formula	case	functional	remark	doping-induced shift of the fourth-lowest split conduction-band-edge level [eV]	spectral weight of the fourth-lowest split conduction-band-edge level [%]	shift on doping of the fifth-lowest level into which the conduction band edge splits [eV]	spectral weight of the fifth-lowest level into which the conduction band edge splits [%]
4H polytype of SiC (P6₃mc) with oxygen substituted for 6.25% of its carbon atoms (3.0×10²¹ dopants per cm³)	periodic array of neutral dopants, site beside 4 Si (hexagonal), at the undoped r2SCAN lattice, site symmetry m, no spin-orbit coupling	TASK on r²SCAN geometries	not checked against measurements; the structure may be peculiar to so small a cell; another form is close in energy, and other methods may prefer it; the conduction band edge is ill-defined	0.562	8	0.671	9